First-principles data

r²SCAN+rVV10 gives the (10-10) face of CaCu2Si in P63/mmc, No. 194 (3.5 Å thick film) an electron work function of 3.2 eV.
mBEEF predicts that I substituting for Se (site 1 of 3) in PdGeSe3 in C2/m (1 in 18) (remark: doubtful: it includes the strain energy of another functional's geometry) has a substitution energy E_sub of 1.3 eV.
LDA gives a neutral vacancy on the Sr sublattice in Li2SrAsH in Cmcm, No. 63 (supercell size: 40 atoms) (remark: doubtful) a total magnetic moment per cell of 0.096 μB.
vdW-DF3-opt2 predicts that Y2VAsO8 in I-4 has a bulk elastic modulus of 152 GPa.
HSE gives N on the O site in BaW4O12 in Im-3m, No. 229 (1 out of 24) a mean density of states in a window of roughly ±0.4 eV centred on EF of 0.121 states/eV per atom.
HSE gives the (110) face of Sc3Ni2Ga in P4/mmm, No. 123 (11.2 Å thick film) (remark: doubtful: it includes the strain energy of another functional's geometry) a γ_surf of 1.3 J/m².
GGA-PBEsol gives Cu2SiSe3 in Cmc21, No. 36 an electron effective mass m* of 0.08 m_e.
LDA predicts that the (11-20) face of In5NP4 in R3m, No. 160 (6.1 Å thick film) has an E_vac − E_CBM of 4.7 eV.
r²SCAN predicts that ZnHg4S2Se3 in F222, No. 22 has an average volume per atom of 27 Å³/atom.
r²SCAN predicts that the (100) surface of TaCo3 in I4/mmm (5.4 Å film) (remark: doubtful) has an electron work function of 4.4 eV.
GGA-PBEsol predicts that ZrTiFe4Zn40 in F-43m has a mean density of states in a window of roughly ±0.4 eV centred on EF of 0.316 states/eV per atom, a Hill shear modulus of 65.74 GPa, an E_VRH of 165.9 GPa, a highest Γ-point phonon frequency of the simulation cell of 351.4 cm⁻¹, a mixing enthalpy with respect to Fd-3m ZrFe2Zn20 and Fd-3m TiFe2Zn20 of -0.090 meV per atom and a ν (Hill average) of 0.262.
GGA-PBEsol gives TaMo8 in I4/mmm, No. 139 a bulk elastic modulus of 273 GPa.
PET-MAD-S 1.6 (machine-learned potential) predicts that a neutral vacancy on the Sb sublattice (site 2 of 5) in In6AsSb5 in C2, No. 5 (36-atom supercell, elemental reference states) has a defect formation energy of 2.5 eV.
GGA-PBEsol gives a neutral vacancy on the Sr sublattice (12-fold site) in Sr3Zn2Sn2 in Immm, No. 71 (35-atom supercell, elemental reference states) a defect formation energy of 3.2 eV.
r²SCAN predicts that Hg on the Ga site (site 6 of 6) in In2Ga6P7As in R3m, No. 160 (1 out of 18) has a lattice parameter a of 3.965 Å, a lattice constant c of 77.83 Å, an average of the 4 shortest interatomic distances from the doping site of 2.525 Å and a change in average atomic volume of 0.783 %.
sX-LDA gives In substituting for Sc (site 1 of 2) in YSc4AlN6 in Pmmm (1 in 8) a calculated largest energy gap near the Fermi level of 1.276 eV and a calculated HOMO-LUMO energy gap ΔEHL of 1.276 eV.
GGA-PBEsol predicts that Cd on the Al site (site 1 of 3) in RuCu4Al10 in I4/mmm, No. 139 (1 out of 20) has a mean density of states in a window of roughly ±0.4 eV centred on EF of 0.372 states/eV per atom.
r²SCAN+rVV10 predicts that Sb on the Se site (site 6 of 6) in TiMo2Se6 in P3m1, No. 156 (1 out of 24) has a mean density of states in a window of roughly ±0.4 eV centred on EF of 0.325 states/eV per atom.
SevenNet-0 (machine-learned potential) predicts that Bi2Sb2SeTe5 in Imm2 has a formation enthalpy of -0.1 eV atom⁻¹.
HSE gives Ba on the Ca site in CaSc2In3 in P4/mmm, No. 123 (1 out of 4) a substitution energy E_sub of 0.3 eV.
GGA-PBEsol predicts that Hf2Fe2IrRhAl2 in P-4m2 has a mean density of states in a window of roughly ±0.4 eV centred on EF of 0.261 states/eV per atom.
GGA-PBEsol gives LaY2Cu in P4/mmm, No. 123 a C13 of 34.36 GPa, a C33 of 55.56 GPa, a C44 of 32.24 GPa, a ν (Hill average) of 0.275, a polycrystalline longitudinal sound velocity of 3.626 km/s and a speed of sound (shear waves, polycrystal) of 2.018 km/s.
BLYP gives the (11-20) face of K2Na2HgAs2 in R-3m, No. 166 (5.3 Å thick film) (remark: doubtful: it includes the strain energy of another functional's geometry) a γ_surf of 0.2 J/m².
LDA predicts that Sb on the Bi site in A15 Nb3Bi (1 out of 8) has a mean density of states in a window of roughly ±0.4 eV centred on EF of 0.722 states/eV per atom.